DFT results

At the PBE+D3(BJ) level, Ga$_{2}$NP in P$\bar{6}$m2, hexagonal (fixed Al$_{2}$NP cell) (remark: doubtful: it relaxed to a cell whose proportions differ from the given one's by over 8%) shows a density of electronic states g(E) within roughly 0.2 eV on either side of the Fermi level of 0.055 states/eV per atom.
According to PW91, TiS in P63/mmc (+2.25% biaxial strain in the (0001) plane) has a density of electronic states g(E) within roughly 0.2 eV on either side of the Fermi level of 0.693 states/eV per atom and a Fermi-surface average of v$_{F}$ of 2.818 10⁵ m/s.
According to PBE+D4, CsCl-type AuLi in Pm$\bar{3}$m, cubic has a density of electronic states g(E) within roughly 0.2 eV on either side of the Fermi level of 0.245 states/eV per atom, an elastic constant C$_{11}$ of 67.68 GPa, an elastic constant C$_{12}$ of 69.39 GPa and an elastic constant C$_{44}$ of 48.08 GPa.
According to SCAN, Si$_{3}$CSn$_{2}$ in P3m1, trigonal (remark: doubtful: the average over energy may be far from the value at the Fermi level itself, and can even change the other way) has a density of electronic states g(E) within roughly 0.2 eV on either side of the Fermi level of 0.099 states/eV per atom.
At the PBE+SOC level, a two-dimensional crystal of MoReS$_{2}$Se$_{2}$ shows a density of electronic states g(E) within roughly 0.2 eV on either side of the Fermi level of 0.474 states/eV per atom.
According to PBEsol, Li2Cd2NP in R3m (on the lattice of Li2Mg2NP) has a density of electronic states g(E) within roughly 0.2 eV on either side of the Fermi level of 0.047 states/eV per atom.
At the RPBE+D3 level, CdCuO$_{2}$ in P3m1, trigonal (+0.8% strain applied along the [0001] axis) shows a density of electronic states g(E) within roughly 0.2 eV on either side of the Fermi level of 0.607 states/eV per atom, a spin polarization near E$_{F}$ of -35.33 % and a maximum site-projected spin moment of 0.493 μB.
Experimentally, unstrained TiN (cubic, Fm-3m) has a shear modulus of 192 GPa and a Young's modulus of 370 GPa. According to PBEsol, TiN in Fm$\bar{3}$m, cubic (fixed ZrN cell) has a density of electronic states g(E) within roughly 0.2 eV on either side of the Fermi level of 0.574 states/eV per atom, a Fermi-surface average of v$_{F}$ of 5.574 10⁵ m/s, a G$_{VRH}$ of 86.87 GPa, a modulus of elasticity (Hill average) of 196.2 GPa, an elastic constant C$_{11}$ of 152.6 GPa and an elastic constant C$_{12}$ of 56.01 GPa.